ordered ZnSn₀.₅Si₀.₅O₃ (space group R3)
functional: DFT-PBEsol
electron effective mass: 0.24 m_e